DFT results

O vacancy close to the interface between SiO2 and 4H-SiC(1-100), z = 0.4 Å into a-SiO2 (z = 0 at interface 1), bonding neighbors: 2 Si; HISS (remark: one site in one model; the same calculation in HSE06 missed its lab check); Hubbard U of the defect level, U_eff, with q = +1 as the middle charge state: -0.57 eV